* HfZrO4 (Pc), vacancy of Zr, polar orthorhombic phase, Hf and Zr in alternate (001) planes, charge -1, spin 1/2, about C1 symmetry, nucleus: O with 2 Hf at 2.15 to 2.22 Å and 2 Zr at 2.16 to 2.32 Å, 2.48 Å from the atom with the most spin: HSE (remark: the state is in doubt) principal ¹⁷O hyperfine value (smallest in size) 3.05 MHz, principal ¹⁷O hyperfine value (middle in size) 3.18 MHz, principal ¹⁷O hyperfine value (largest in size) -8.65 MHz, core-polarization part of the isotropic ¹⁷O hyperfine coupling 2.90 MHz
* alpha-aluminium oxide (R3̄c, No. 167), Ge–H complex (Ge_Al–Hᵢ), charge +1, spin 1/2, about C1 symmetry, nucleus: O with 3 Al at 1.84 to 1.96 Å and 1 Ge at 1.94 Å, 1.94 Å from the atom with the most spin: HSE (remark: this charge is never the stable one) principal ¹⁷O hyperfine value (smallest in size) -123 MHz, principal ¹⁷O hyperfine value (middle in size) -123 MHz, principal ¹⁷O hyperfine value (largest in size) -185 MHz, core-polarization part of the isotropic ¹⁷O hyperfine coupling 14.9 MHz
* A-lanthanum(III) oxide, C incorporated on the La sublattice, charge +3, spin 1, about C1 symmetry, nucleus: O with 5 La at 2.70 to 2.79 Å and 2 O at 2.94 to 2.99 Å, with the most spin: HSE (remark: a lower, rearranged state exists; not fully relaxed) principal ¹⁷O hyperfine value (smallest in size) 44.5 MHz, principal ¹⁷O hyperfine value (middle in size) 44.8 MHz, principal ¹⁷O hyperfine value (largest in size) -147 MHz, core-polarization part of the isotropic ¹⁷O hyperfine coupling 55.0 MHz
* monoclinic hafnium dioxide (P2₁/c, No. 14), Co at an interstitial site, charge +1, spin 1, about Ci symmetry, nucleus: O with 4 Hf at 2.17 to 2.27 Å, 2.61 Å from the atom with the most spin, mean of 2 alike: HSE principal ¹⁷O hyperfine value (smallest in size) -4.90 MHz, principal ¹⁷O hyperfine value (middle in size) -5.01 MHz, principal ¹⁷O hyperfine value (largest in size) -10.3 MHz, core-polarization part of the isotropic ¹⁷O hyperfine coupling 0.98 MHz
* monoclinic gallia, C–vacancy complex (C_O–V_O), charge +1, spin 1/2, on the O site with 3 Ga at a mean 1.91 Å and the O site with 4 Ga at a mean 2.01 Å, about Cs symmetry, nucleus: O with 3 Ga at 1.82 to 1.96 Å, 2.82 Å from the atom with the most spin, mean of 2 alike: HSE (remark: this charge is never the stable one) principal ¹⁷O hyperfine value (smallest in size) -22.3 MHz, principal ¹⁷O hyperfine value (middle in size) -22.6 MHz, principal ¹⁷O hyperfine value (largest in size) -34.0 MHz, core-polarization part of the isotropic ¹⁷O hyperfine coupling 2.36 MHz
* rutile SnO2 (P42/mnm), N on O's site, charge +2, spin 1/2, about C1 symmetry, nucleus: O with 3 Sn at 2.07 to 2.09 Å, 2.55 Å from the atom with the most spin: HSE (remark: this charge is never the stable one) principal ¹⁷O hyperfine value (smallest in size) 4.06 MHz, principal ¹⁷O hyperfine value (middle in size) 5.11 MHz, principal ¹⁷O hyperfine value (largest in size) -23.2 MHz, core-polarization part of the isotropic ¹⁷O hyperfine coupling 7.24 MHz
* wurtzite zinc(II) oxide, O self-interstitial, charge +1, spin 1/2, about C1 symmetry, nucleus: O with 4 Zn at 1.93 to 1.98 Å, 2.86 Å from the atom with the most spin: HSE principal ¹⁷O hyperfine value (smallest in size) -1.86 MHz, principal ¹⁷O hyperfine value (middle in size) -1.90 MHz, principal ¹⁷O hyperfine value (largest in size) -12.6 MHz, core-polarization part of the isotropic ¹⁷O hyperfine coupling 2.88 MHz
* α-quartz silicon dioxide, Fe incorporated on the Si sublattice, charge +1, spin 3/2, about C2 symmetry, nucleus: O with 1 Si at 1.66 Å and 1 Fe at 1.69 Å, 1.69 Å from the atom with the most spin, mean of 2 alike: HSE principal ¹⁷O hyperfine value (smallest in size) -14.6 MHz, principal ¹⁷O hyperfine value (middle in size) -29.0 MHz, principal ¹⁷O hyperfine value (largest in size) -40.4 MHz, core-polarization part of the isotropic ¹⁷O hyperfine coupling 5.64 MHz
* anatase (titania), N–H complex (N_O–Hᵢ), charge +1, spin 1/2, about Cs symmetry, nucleus: O with 3 Ti at 1.92 to 1.99 Å, 2.61 Å from the atom with the most spin, mean of 2 alike: HSE (remark: this charge is never the stable one) principal ¹⁷O hyperfine value (smallest in size) 0.21 MHz, principal ¹⁷O hyperfine value (middle in size) 0.58 MHz, principal ¹⁷O hyperfine value (largest in size) -5.17 MHz, core-polarization part of the isotropic ¹⁷O hyperfine coupling 1.37 MHz
* indium gallium zinc oxide (InGaZnO₄) (P2/m, No. 10), Si–Zn complex (Si_Ga–Zn_Ga), Ga and Zn ordered in rows, charge +1, spin 1/2, about C1 symmetry, nucleus: O with 1 Ga at 1.94 Å and 2 Zn at 2.06 to 2.15 Å, with the most spin: HSE principal ¹⁷O hyperfine value (smallest in size) 67.3 MHz, principal ¹⁷O hyperfine value (middle in size) 67.9 MHz, principal ¹⁷O hyperfine value (largest in size) -293 MHz, core-polarization part of the isotropic ¹⁷O hyperfine coupling 104 MHz
* zincblende gallium(III) arsenide (F4̄3m, No. 216), O–vacancy complex (O_As–V_Ga), charge -1, spin 1/2, about Cs symmetry, nucleus: O with 3 Ga at 2.00 Å, part of the defect, 4.35 Å from the atom with the most spin: HSE principal ¹⁷O hyperfine value (smallest in size) 0.20 MHz, principal ¹⁷O hyperfine value (middle in size) 0.35 MHz, principal ¹⁷O hyperfine value (largest in size) -0.47 MHz, core-polarization part of the isotropic ¹⁷O hyperfine coupling 0.22 MHz
* beta-trisilicon tetranitride, O–vacancy complex (O_N–V_N), charge +1, spin 1/2, on the N site with 3 Si at a mean 1.73 Å and the N site with 3 Si at a mean 1.74 Å, about Cs symmetry, nucleus: O with 2 Si at 1.68 Å, part of the defect, 2.38 Å from the atom with the most spin: HSE (remark: this charge is never the stable one) principal ¹⁷O hyperfine value (smallest in size) -33.5 MHz, principal ¹⁷O hyperfine value (middle in size) -33.5 MHz, principal ¹⁷O hyperfine value (largest in size) -45.5 MHz, core-polarization part of the isotropic ¹⁷O hyperfine coupling 2.55 MHz
* cubic indium sesquioxide, F–N complex (F_O–N_O), charge +1, spin 1/2, about C1 symmetry, nucleus: O with 4 In at 2.17 to 2.22 Å, 2.91 Å from the atom with the most spin: HSE principal ¹⁷O hyperfine value (smallest in size) -1.22 MHz, principal ¹⁷O hyperfine value (middle in size) -1.84 MHz, principal ¹⁷O hyperfine value (largest in size) -23.3 MHz, core-polarization part of the isotropic ¹⁷O hyperfine coupling 5.76 MHz
* disilicon dinitride oxide (Si₂N₂O) (Cmc2₁, No. 36), B–vacancy complex (B_Si–V_O), charge 0, spin 1/2, about C1 symmetry, nucleus: O with 2 Si at 1.62 Å, 4.21 Å from the atom with the most spin: HSE principal ¹⁷O hyperfine value (smallest in size) -2.51 MHz, principal ¹⁷O hyperfine value (middle in size) -2.59 MHz, principal ¹⁷O hyperfine value (largest in size) -4.74 MHz, core-polarization part of the isotropic ¹⁷O hyperfine coupling 0.48 MHz
* m-zirconium oxide, Mg incorporated on the Zr sublattice, charge -1, spin 1/2, about C1 symmetry, nucleus: O with 3 Zr at 2.03 to 2.18 Å, 2.87 Å from the atom with the most spin: HSE (remark: this charge is never the stable one) principal ¹⁷O hyperfine value (smallest in size) 0.01 MHz, principal ¹⁷O hyperfine value (middle in size) 0.36 MHz, principal ¹⁷O hyperfine value (largest in size) -16.1 MHz, core-polarization part of the isotropic ¹⁷O hyperfine coupling 4.48 MHz
* bixbyite yttrium(III) oxide, O-site vacancy, charge -1, spin 1/2, about C1 symmetry, nucleus: O with 4 Y at 2.24 to 2.30 Å, 4.32 Å from the atom with the most spin: HSE principal ¹⁷O hyperfine value (smallest in size) -7.69 MHz, principal ¹⁷O hyperfine value (middle in size) -7.95 MHz, principal ¹⁷O hyperfine value (largest in size) -13.2 MHz, core-polarization part of the isotropic ¹⁷O hyperfine coupling 1.12 MHz
* zircon-type hafnium orthosilicate, O-site vacancy, charge -3, spin 1/2, about Cs symmetry, nucleus: O with 1 Si at 1.62 Å and 2 Hf at 2.16 to 2.17 Å, 3.69 Å from the atom with the most spin, mean of 2 alike: HSE (remark: the state is in doubt) principal ¹⁷O hyperfine value (smallest in size) -15.3 MHz, principal ¹⁷O hyperfine value (middle in size) -15.6 MHz, principal ¹⁷O hyperfine value (largest in size) -23.1 MHz, core-polarization part of the isotropic ¹⁷O hyperfine coupling 1.49 MHz